Task: estimate the r²SCAN+rVV10 result for BaHf2SnO6 (R3m, #160).
Answer: electron band mass 0.82 m_e

Q: What does r²SCAN+rVV10 give for Mg2BiI (P-3m1)?
A: The electron band mass is 0.36 m_e.

Q: What does DFT (r2SCAN) give for CaIn2P2 (P63/mmc)?
A: The electron band mass is 0.29 m_e.

Q: What does DFT (r2SCAN) give for SrTiO3 (R-3c, #167)?
A: The electron band mass is 0.69 m_e.
When SrTiO3 (phase not stated) is measured, the electron mass is 5 m_e (1.4e+20 carriers per cm³, 0.3 to 4 K, density-of-states, all ellipsoids, n-type, electronic heat capacity).